Calculated properties

We ran rev-vdW-DF2 on the reaction IrCl3* + Si* → IrCl2* + SiCl* on Si-terminated IrSi(011) (axes b < a < c) (remark: the surface itself rearranges; a lower path, on which other bonds change too, may exist; the path may not begin at the reactant's pose) and found that its Ir-Cl distance in the transition state (breaking bond) is 2.33 Å, its Cl-Si distance in the transition state (forming bond) is 3.13 Å, its magnitude of the transition state's imaginary frequency (rigid slab) is 26 cm-1, its net Bader charge on the adsorbate in the transition state is -1.19 e and its zero-point correction to the forward barrier is -0.01 eV.
When IrCl* dissociation to Ir* + Cl* at the Al/Ir-terminated IrAl(110) surface is calculated with rev-vdW-DF2, the Ir-Cl distance in the transition state (breaking bond) is 3.01 Å, the magnitude of the transition state's imaginary frequency (rigid slab) is 75 cm-1, the net Bader charge on the adsorbate in the transition state is -1.54 e and the zero-point correction to the forward barrier is -0.01 eV.
When the step in which adsorbed IrCl(CO)₃ and adsorbed B react to give adsorbed Ir(CO)₃ and adsorbed BCl on Ir(111) is calculated with rev-vdW-DF2, the Ir-Cl distance in the transition state (breaking bond) is 2.75 Å, the Cl-B distance in the transition state (forming bond) is 2.52 Å, the magnitude of the transition state's imaginary frequency (rigid slab) is 94 cm-1, the net Bader charge on the adsorbate in the transition state is 0.02 e and the zero-point correction to the forward barrier is -0.01 eV.